Calculated properties

Ta3MoN2 in P3m1
functional: rMS-RPBEl
E_f: -0.5 eV per atom

TiNbRh6Ga4 in Cmmm, No. 65
functional: r2SCAN
E_f: -0.7 eV per atom